Simulation summary

| Formula | Symmetry | Method | Result |
|---|---|---|---|
| KOsCl₆ | R3̄, no. 148 | r²SCAN+rVV10 | Cl quadrupolar coupling magnitude 36.7 MHz; frequency of the uppermost Cl NQR line 18.4 MHz |
| Nb₂FePd | P4/mmm, no. 123 | r²SCAN | CIELAB lightness L* 80; CIELAB a* 1; b* coordinate in CIELAB colour space 1; CIE 1976 a,b chroma 1 |
| SrPt2InGe | P4/nmm | r²SCAN | mean Bader atomic volume of strontium 18.1 Å³; mean Bader atomic volume of platinum 25.8 Å³; mean Bader atomic volume of indium 20.3 Å³; mean Bader atomic volume of germanium 16.1 Å³ |
| Sc₂PtGe₂ | P4/mbm, no. 127 | r²SCAN | density of electronic states at εF 0.40 per eV per atom |